With SevenNet-l3i5 (machine-learned potential), we obtain for Ta4NbC5 (space group I4/m) a VRH shear modulus G of 159.2 GPa, a modulus of elasticity (Hill average) of 409.7 GPa, an elastic stiffness coefficient c$_{11}$ of 610.5 GPa, an elastic stiffness coefficient c$_{12}$ of 200.5 GPa, an elastic stiffness coefficient c$_{13}$ of 151.5 GPa and an elastic stiffness coefficient c$_{33}$ of 658.8 GPa.
With EAM (force field), we obtain for Cu$_{4}$Ni (space group I4/mmm) a VRH shear modulus G of 57.44 GPa, a modulus of elasticity (Hill average) of 150.7 GPa, an elastic stiffness coefficient c$_{11}$ of 236.2 GPa, an elastic stiffness coefficient c$_{12}$ of 57.19 GPa, an elastic stiffness coefficient c$_{13}$ of 111.3 GPa and an elastic stiffness coefficient c$_{33}$ of 168.8 GPa.
With PET-OMat-S (machine-learned potential), we obtain for GaPt$_{2}$Hg$_{2}$ (space group C2/c) a VRH shear modulus G of 23.90 GPa, a modulus of elasticity (Hill average) of 64.51 GPa, a total-energy difference E − E_Immm of 13.97 meV per atom, a ν$_{H}$ of 0.349, a speed of sound (longitudinal, polycrystalline) of 2.675 km/s and a transverse wave speed c$_{T}$ in a polycrystalline solid of 1.287 km/s.
Calculations on Zr$_{3}$HfCa$_{4}$S$_{12}$ (space group Pm) with MACE-MPA-0 (machine-learned potential) yield a VRH shear modulus G of 25.05 GPa, a modulus of elasticity (Hill average) of 64.71 GPa, a ν$_{H}$ of 0.291, a speed of sound (longitudinal, polycrystalline) of 4.760 km/s, a transverse wave speed c$_{T}$ in a polycrystalline solid of 2.583 km/s and a Debye temperature from elastic constants of 306.0 K.
Calculations on ZrCu$_{2}$Tl$_{2}$Se$_{4}$ (space group C2/m) with SevenNet-0 (machine-learned potential) yield a VRH shear modulus G of 7.52 GPa, a modulus of elasticity (Hill average) of 20.09 GPa, a ν$_{H}$ of 0.335, a speed of sound (longitudinal, polycrystalline) of 2.053 km/s, a transverse wave speed c$_{T}$ in a polycrystalline solid of 1.022 km/s and a Debye temperature from elastic constants of 118.1 K.
Calculations on Ga$_{5}$NAs$_{3}$P (space group R3m) with PET-OMat-S (machine-learned potential) yield a VRH shear modulus G of 36.36 GPa, a modulus of elasticity (Hill average) of 92.89 GPa, an elastic stiffness coefficient c$_{11}$ of 114.9 GPa, an elastic stiffness coefficient c$_{12}$ of 54.14 GPa, an elastic stiffness coefficient c$_{13}$ of 33.28 GPa and an elastic stiffness coefficient c$_{33}$ of 155.3 GPa.
With EAM (force field), we obtain for Co2Pd2Cu3 (space group Imm2) a VRH shear modulus G of 42.45 GPa, a modulus of elasticity (Hill average) of 115.8 GPa, a ν$_{H}$ of 0.364, a speed of sound (longitudinal, polycrystalline) of 4.502 km/s, a transverse wave speed c$_{T}$ in a polycrystalline solid of 2.084 km/s and a Debye temperature from elastic constants of 299.9 K.
Calculations on Fe$_{3}$Al$_{2}$Ge (space group R$\bar{3}$m) with PET-OMat-S (machine-learned potential) (remark: not the ground state) yield a VRH shear modulus G of 70.44 GPa, a modulus of elasticity (Hill average) of 179.7 GPa, an elastic stiffness coefficient c$_{11}$ of 238.7 GPa, an elastic stiffness coefficient c$_{12}$ of 76.68 GPa, an elastic stiffness coefficient c$_{13}$ of 73.14 GPa and an elastic stiffness coefficient c$_{33}$ of 281.1 GPa.
With GGA-PBEsol, we obtain for MgSc2Fe (space group P4/mmm) (remark: doubtful: differences from other cells or methods may come from unequal k-meshes, smearings or other settings) a VRH shear modulus G of 35.07 GPa, a modulus of elasticity (Hill average) of 89.81 GPa, an elastic stiffness coefficient c$_{11}$ of 171.1 GPa, an elastic stiffness coefficient c$_{12}$ of 23.48 GPa, an elastic stiffness coefficient c$_{13}$ of 49.29 GPa and an elastic stiffness coefficient c$_{33}$ of 69.37 GPa.
Calculations on Co$_{3}$Ni$_{2}$ (space group I4/mmm) with PET-OMat-S (machine-learned potential) yield a VRH shear modulus G of 98.19 GPa, a modulus of elasticity (Hill average) of 248.6 GPa, an elastic stiffness coefficient c$_{11}$ of 344.1 GPa, an elastic stiffness coefficient c$_{12}$ of 54.45 GPa, an elastic stiffness coefficient c$_{13}$ of 135.1 GPa and an elastic stiffness coefficient c$_{33}$ of 253.8 GPa.
With r²SCAN, we obtain for Cu$_{2}$YbLiP$_{2}$ (space group P$\bar{3}$m1) a VRH shear modulus G of 58.48 GPa, a modulus of elasticity (Hill average) of 144.9 GPa, an elastic stiffness coefficient c$_{11}$ of 216.0 GPa, an elastic stiffness coefficient c$_{12}$ of 59.90 GPa, an elastic stiffness coefficient c$_{13}$ of 41.90 GPa and an elastic stiffness coefficient c$_{33}$ of 137.6 GPa.
With SevenNet-l3i5 (machine-learned potential), we obtain for TlZnN$_{3}$O$_{6}$ (space group R3) a VRH shear modulus G of 10.84 GPa, a modulus of elasticity (Hill average) of 28.77 GPa, an elastic stiffness coefficient c$_{11}$ of 47.83 GPa, an elastic stiffness coefficient c$_{12}$ of 20.41 GPa, an elastic stiffness coefficient c$_{13}$ of 16.87 GPa and an elastic stiffness coefficient c$_{33}$ of 45.62 GPa.
Calculations on YK$_{2}$AsO$_{4}$ (space group P2/m) with MACE-MPA-0 (machine-learned potential) yield a VRH shear modulus G of 47.62 GPa, a modulus of elasticity (Hill average) of 119.3 GPa, a ν$_{H}$ of 0.253, a speed of sound (longitudinal, polycrystalline) of 5.946 km/s, a transverse wave speed c$_{T}$ in a polycrystalline solid of 3.420 km/s and a Debye temperature from elastic constants of 452.5 K.
Calculations on ordered GaTe$_{0.5}$Se$_{0.5}$ (space group P$\bar{6}$m2) with MACE-MPA-0+D3(BJ) (machine-learned potential) yield a VRH shear modulus G of 19.28 GPa, a modulus of elasticity (Hill average) of 48.22 GPa, a frequency of the highest optical mode at Γ in the computed cell of 274.5 cm-1, an energy relative to the ordered P63mc structure of 4.879 meV per atom and a ν$_{H}$ of 0.251.
With PET-OMAD-S (machine-learned potential), we obtain for In$_{2}$Zr$_{3}$S$_{6}$ (space group C2/m) a VRH shear modulus G of 23.81 GPa, a modulus of elasticity (Hill average) of 60.37 GPa, a ν$_{H}$ of 0.268, a speed of sound (longitudinal, polycrystalline) of 4.021 km/s, a transverse wave speed c$_{T}$ in a polycrystalline solid of 2.264 km/s and a Debye temperature from elastic constants of 265.2 K.
With GGA-PBEsol, we obtain for Bi$_{2}$Ag$_{3}$Na$_{3}$ (space group R$\bar{3}$m) a VRH shear modulus G of 12.97 GPa, a modulus of elasticity (Hill average) of 33.66 GPa, an elastic stiffness coefficient c$_{11}$ of 55.21 GPa, an elastic stiffness coefficient c$_{12}$ of 21.05 GPa, an elastic stiffness coefficient c$_{13}$ of 13.81 GPa and an elastic stiffness coefficient c$_{33}$ of 44.62 GPa.
Calculations on BiSc$_{3}$S$_{2}$ (space group Immm) with PET-OMAD-S (machine-learned potential) yield a VRH shear modulus G of 44.84 GPa, a modulus of elasticity (Hill average) of 115.1 GPa, a ν$_{H}$ of 0.284, a speed of sound (longitudinal, polycrystalline) of 5.139 km/s, a transverse wave speed c$_{T}$ in a polycrystalline solid of 2.824 km/s and a Debye temperature from elastic constants of 344.8 K.
With MACE-MPA-0 (machine-learned potential), we obtain for Ti$_{3}$Al$_{4}$O$_{12}$ (space group R$\bar{3}$) a VRH shear modulus G of 117.0 GPa, a modulus of elasticity (Hill average) of 298.6 GPa, an elastic stiffness coefficient c$_{11}$ of 392.6 GPa, an elastic stiffness coefficient c$_{12}$ of 166.1 GPa, an elastic stiffness coefficient c$_{13}$ of 139.4 GPa and an elastic stiffness coefficient c$_{33}$ of 333.9 GPa.
With GAM, we obtain for Ag2ZnSiSSe3 (space group Cm) a VRH shear modulus G of 17.01 GPa, a modulus of elasticity (Hill average) of 44.94 GPa, a ν$_{H}$ of 0.321, a speed of sound (longitudinal, polycrystalline) of 3.692 km/s and a transverse wave speed c$_{T}$ in a polycrystalline solid of 1.895 km/s.
With PET-OMAD-S (machine-learned potential), we obtain for GeSc$_{2}$S$_{4}$ (space group Cccm) a VRH shear modulus G of 42.05 GPa, a modulus of elasticity (Hill average) of 105.4 GPa, a frequency of the highest optical mode at Γ in the computed cell of 336.3 cm-1, an energy relative to the ordered I$\bar{4}$m2 structure of 10.02 meV per atom, a ν$_{H}$ of 0.253 and a speed of sound (longitudinal, polycrystalline) of 6.065 km/s.
Calculations on TiFePtZn (space group F-43m) with MACE-MPA-0 (machine-learned potential) yield a VRH shear modulus G of 28.99 GPa, a modulus of elasticity (Hill average) of 82.25 GPa, an elastic stiffness coefficient c$_{11}$ of 257.4 GPa, an elastic stiffness coefficient c$_{12}$ of 79.83 GPa, an elastic stiffness coefficient c$_{13}$ of 167.1 GPa and an elastic stiffness coefficient c$_{33}$ of 171.7 GPa.
Calculations on TiPt2Al5 (space group I4/mmm) with MACE-MPA-0 (machine-learned potential) yield a VRH shear modulus G of 57.35 GPa, a modulus of elasticity (Hill average) of 147.3 GPa, an elastic stiffness coefficient c$_{11}$ of 177.1 GPa, an elastic stiffness coefficient c$_{12}$ of 67.75 GPa, an elastic stiffness coefficient c$_{13}$ of 81.06 GPa and an elastic stiffness coefficient c$_{33}$ of 219.8 GPa.
With PET-MAD-S 1.6 (machine-learned potential), we obtain for ZnCdTl$_{2}$F$_{6}$ (space group Fm$\bar{3}$m) a VRH shear modulus G of 24.17 GPa, a modulus of elasticity (Hill average) of 65.63 GPa, an elastic stiffness coefficient c$_{11}$ of 126.3 GPa, an elastic stiffness coefficient c$_{12}$ of 52.38 GPa, an elastic stiffness coefficient c$_{44}$ of 18.06 GPa and a ν$_{H}$ of 0.358.
Calculations on CuSbN$_{2}$ (space group I$\bar{4}$2d) with r²SCAN yield a VRH shear modulus G of 41.90 GPa, a modulus of elasticity (Hill average) of 114.3 GPa, an elastic stiffness coefficient c$_{11}$ of 163.6 GPa, an elastic stiffness coefficient c$_{12}$ of 120.9 GPa, an elastic stiffness coefficient c$_{13}$ of 123.9 GPa and an elastic stiffness coefficient c$_{33}$ of 201.5 GPa.
With MACE-MPA-0 (machine-learned potential), we obtain for ClLuO4Sb2 (space group P4/mmm) a VRH shear modulus G of 46.36 GPa, a modulus of elasticity (Hill average) of 117.6 GPa, an elastic stiffness coefficient c$_{11}$ of 187.6 GPa, an elastic stiffness coefficient c$_{12}$ of 101.2 GPa, an elastic stiffness coefficient c$_{13}$ of 34.78 GPa and an elastic stiffness coefficient c$_{33}$ of 105.1 GPa.
With PET-MAD-S 1.6 (machine-learned potential), we obtain for bismuth niobate (space group Cmcm) a VRH shear modulus G of 24.70 GPa, a modulus of elasticity (Hill average) of 64.62 GPa, a frequency of the highest optical mode at Γ in the computed cell of 836.8 cm-1, a ν$_{H}$ of 0.308, a speed of sound (longitudinal, polycrystalline) of 3.931 km/s and a transverse wave speed c$_{T}$ in a polycrystalline solid of 2.070 km/s.
Calculations on Cd6SSeTe4 (space group Cm) with GGA-PBEsol yield a VRH shear modulus G of 10.14 GPa, a modulus of elasticity (Hill average) of 26.95 GPa, a ν$_{H}$ of 0.329, a speed of sound (longitudinal, polycrystalline) of 2.658 km/s and a transverse wave speed c$_{T}$ in a polycrystalline solid of 1.342 km/s.
With EAM (force field), we obtain for Co2CuAl (space group P4/mmm) a VRH shear modulus G of 35.55 GPa, a modulus of elasticity (Hill average) of 93.97 GPa, an elastic stiffness coefficient c$_{11}$ of 106.9 GPa, an elastic stiffness coefficient c$_{12}$ of 81.57 GPa, an elastic stiffness coefficient c$_{13}$ of 73.14 GPa and an elastic stiffness coefficient c$_{33}$ of 120.4 GPa.
With SevenNet-0 (machine-learned potential), we obtain for Lu$_{2}$OS$_{2}$ (space group P2$_{1}$/c) a VRH shear modulus G of 40.24 GPa, a modulus of elasticity (Hill average) of 105.1 GPa, a ν$_{H}$ of 0.306, a speed of sound (longitudinal, polycrystalline) of 4.282 km/s, a transverse wave speed c$_{T}$ in a polycrystalline solid of 2.264 km/s and a Debye temperature from elastic constants of 286.5 K.
With MACE-MPA-0 (machine-learned potential), we obtain for CdCu$_{2}$GeS$_{2}$Se$_{2}$ (space group C2) a VRH shear modulus G of 21.78 GPa, a modulus of elasticity (Hill average) of 58.16 GPa, a ν$_{H}$ of 0.335, a speed of sound (longitudinal, polycrystalline) of 4.186 km/s, a transverse wave speed c$_{T}$ in a polycrystalline solid of 2.084 km/s and a Debye temperature from elastic constants of 248.0 K.
With SevenNet-l3i5 (machine-learned potential), we obtain for TiNb2Ru4Al (space group R3m) (R3m order with 25% unlike pairs) a VRH shear modulus G of 46.23 GPa, a modulus of elasticity (Hill average) of 130.3 GPa, a frequency of the highest optical mode at Γ in the computed cell of 281.2 cm-1, a total energy minus that of the R$\bar{3}$m configuration in which 100% of pairs are unlike of 27.56 meV per atom, a ν$_{H}$ of 0.409 and a speed of sound (longitudinal, polycrystalline) of 5.751 km/s.
Calculations on Au$_{2}$N$_{2}$C$_{2}$SO (space group Pm) (on the lattice of Ag2N2C2SO) with SevenNet-l3i5+D3(BJ) (machine-learned potential) yield a VRH shear modulus G of 3.29 GPa, a modulus of elasticity (Hill average) of 9.19 GPa and a ν$_{H}$ of 0.397.